DFT results

| formula | symmetry | case | theory | remark | result |
|---|---|---|---|---|---|
| OH-terminated amorphous SiO2 (4.1 OH nm⁻²) | - | reaction [C4H12NSi]* + Mo(CO)6 → [C4H12NSi]Mo(CO)5* + CO at a full inhibitor layer of bis(dimethylamino)dimethylsilane (bound by SiMe2(NMe2)2 + H* → SiC4H12N* + C2H7N; 2.1 per nm²), less one molecule per cell,, surface cell area 1.45 nm², p = 10 Pa | transition-state theory on optB88-vdW//r2SCAN+rVV10 | not checked against measurements; an unconfirmed saddle; one patch of a glass that a learned potential made; the reference layer relaxed to a lower form; the slab has a lower form; with estimated vibrations | log10 of the net rate per site in s⁻¹, ignoring competing reactions (150 °C) -12.7; log10 of the net rate per site in s⁻¹, ignoring competing reactions (250 °C) -10.2; log10 of the net rate per site in s⁻¹, ignoring competing reactions (350 °C) -8.5 |
| Sn3Zr5Si | P63/mcm, hexagonal | r2SCAN lattice parameters and atomic positions | LAK + Boltzmann transport with a constant relaxation time | the same calculation in r2SCAN missed its lab check on Hall coefficients for a constant mean free path; so anisotropic that a polycrystal's value can lie far from the mean | ordinary weak-field Hall coefficient at 295 K (negative if electron-like) (field along a) -3.05 ×10⁻¹⁰ m³/C; ordinary weak-field Hall coefficient at 295 K (negative if electron-like) (field along c) -2.40 ×10⁻¹⁰ m³/C; ordinary weak-field Hall coefficient at 295 K (negative if electron-like) (averaged over directions) -2.83 ×10⁻¹⁰ m³/C |
| low-density non-crystalline InGaZnO4 (mass density 4.75 g/cm³) | - | O atom (neighbours Zn at 1.92 Å (which has 4 O), In at 2.09 Å (4 O), In at 2.45 Å (6 O), In at 2.48 Å (5 O); 2.73 Å from the defect) at an O vacancy (charge +2; the missing O was bonded to 2 In and 1 Zn; nearest metals In at 2.2 Å, Zn at 2.3 Å, In at 2.4 Å, Ga at 3.2 Å and In at 3.5 Å) | LAK on r2SCAN geometries | such values missed their lab check; a learned potential made the glass; includes a lasting rearrangement of the glass | quadrupole coupling C_Q of ¹⁷O 5.80 MHz; field-gradient asymmetry η 0.71 |
| the gas-phase dissociation Ir(CNMe) → Ir + CNMe | - | CNMe: methyl isocyanide | B2GP-PLYP-D3(BJ)//ωB97X-D3(BJ) | not checked against measurements | bond dissociation energy at 0 K 2.97 eV |